With PBEsol, we obtain for SrCaAuO2Cl in P2/m a direction-averaged optical dielectric constant of 4.031 and a directionally averaged long-wavelength refractive index of 2.008.

Calculations on a thin film exposing the (110) face of Pd₂AuZn (thickness: approx. 9 Å) with LDA yield an E_vac − EF of 5.16 eV.

Calculations on the (101) face of Nb₂Pt in I4/mcm, no. 140 (thickness t = 6.0 Å) with PBEsol yield an E_vac − EF of 4.41 eV.

Calculations on the (101̄0) face of TiRh₃ in P6₃/mmc, no. 194 (thickness t = 9.4 Å) with HSE06 yield a near-Fermi-level density of states (DOS, window half-width ≈ 0.2 eV) of 0.500 states/eV per atom.

Calculations on the (0001) surface of Pd6Ga8Al in R-3 (10.3 Å film) with r2SCAN yield a surface formation energy of 1.28 J m-2.

Calculations on a neutral Ti vacancy defect in Zr₂Ti₂VN₅ in R3̄m, no. 166 (relative to the pure elements, supercell of 40 atoms) with SevenNet-0 (machine-learned potential) yield an E_f of 3.46 eV.

Calculations on MnAgIn₂Se₂S₂ in Fmm2, no. 42 with vdW-DF2 (remark: doubtful: it includes the strain energy of another functional's geometry) yield an enthalpy of formation of -0.46 eV atom⁻¹.

Calculations on TaTiV₂Si₂ in P4mm, no. 99 with WC yield a near-Fermi-level density of states (DOS, window half-width ≈ 0.4 eV) of 0.506 states/eV per atom.

With HSE06, we obtain for a neutral Hf self-interstitial in Hf₂Ta₂C₃ in R3m, no. 160 (relative to the pure elements, supercell of 28 atoms) (remark: doubtful: it includes the strain energy of another functional's geometry) an E_f of 8.96 eV.

With rMS-RPBEl, we obtain for Fe₂Pt₂Cu₃Ni₃ in Pm, no. 6 (remark: doubtful: it includes the strain energy of another functional's geometry) an enthalpy of formation of 0.01 eV atom⁻¹.

With rVV10, we obtain for As-site Sb in AsP₃ in Cm, no. 8 (on 1 of 12 sublattice sites) a near-Fermi-level density of states (DOS, window half-width ≈ 0.4 eV) of 0.173 states/eV per atom.

With r2SCAN+rVV10, we obtain for Al-site Mg in L12 titanium trialuminide in Pm3̄m, no. 221 (on 1 of 24 sublattice sites) an energy of substitution of 0.56 eV.

Calculations on Ti₃W₂Zn in P4/mmm, no. 123 with PBEsol yield a volume of 15.5 Å^3/atom.

Calculations on the (010) face of Mg₃Se₂Te in Cc, no. 9 (thickness t = 6.5 Å) with PBEsol yield a CBM depth below vacuum of 3.37 eV.

Calculations on the (101) face of YNi₂Zn₄ in I4/mmm, no. 139 (thickness t = 11.7 Å) with MS0 yield a near-Fermi-level density of states (DOS, window half-width ≈ 0.2 eV) of 0.580 states/eV per atom.

With N12, we obtain for a thin film exposing the (100) face of Fe₂Co₃Ni₂ (ca. 8 Å thick, in the ordered crystal's own setting, outermost Fe sites occupied by Ru) an E_vac − EF of 4.06 eV.

With LDA, we obtain for Y₅ScIn₂N₂ in I4/mmm, no. 139 a computed Eg of 0.00 eV.

With r2SCAN, we obtain for Se-site Cl (next to 1 In and 3 Zn) in Zn₃InAlSe₆ in R3, no. 146 (on 1 of 18 sublattice sites) an a of 6.929 Å, a lattice constant c of 19.84 Å, an average of the 4 shortest interatomic distances from the doping site of 2.718 Å and a relative change in volume per atom of 0.785 %.

With HSE06, we obtain for the (110) face of BaPdCuGa₂ in P4/nmm, no. 129 (thickness t = 4.4 Å) (remark: doubtful: it includes the strain energy of another functional's geometry) a surface formation energy of 0.70 J m-2.

With HSE06, we obtain for Te-site P (site 3 of 4) in MgCd₅S₂Te₄ in P3m1, no. 156 (on 1 of 12 sublattice sites) a computed HOMO-LUMO energy gap ΔEHL of 0.000 eV.

With r2SCAN+rVV10, we obtain for Mn substituting for Ir in Sr4IrO6 in R-3c (1 in 4) a net spin magnetization integrated over the cell of 6 Bohr magnetons and a maximum local spin moment of 2.680 Bohr magnetons.

With PBEsol, we obtain for the (100) face of tetragonal barium dioxide (thickness t = 9.4 Å) a CBM depth below vacuum of 1.95 eV.

With r2SCAN, we obtain for Si-site As (next to 2 Nb, 4 Pd and 3 Ti) in TiNbPd₂Si₂ in Pmn2₁, no. 31 (25% As doping) (remark: doubtful: the average over energy may be far from the value at the Fermi level itself, and can even change the other way) a near-Fermi-level density of states (DOS, window half-width ≈ 0.4 eV) of 0.570 states/eV per atom.

With HSE06+D3, we obtain for a 2D form of ordered HfS₁.₅Se₀.₅ in Pm, no. 6 (1-layer slab) a computed Eg of 1.69 eV.